| Formula | Space group | Case | Method | Smallest-magnitude principal component of the carbon-13 HFC tensor [MHz] | Principal ¹³C hyperfine coupling constant of intermediate magnitude [MHz] | Largest-magnitude principal value of the ¹³C hyperfine tensor [MHz] | Core contribution to A_iso(¹³C) [MHz] |
|---|---|---|---|---|---|---|---|
| 4H-SiC | P63mc | O–C defect pair (O_{i}–C_{i}), 4H polytype, charge -1, spin 1/2, about Cs symmetry, nucleus: C with 1 C at 1.41 Å, 1 O at 1.42 Å and 2 Si at 1.83 to 1.84 Å, part of the defect, 1.41 Å from the atom with the most spin | HSE06 | 9.83 | -17.2 | -21.2 | -8.91 |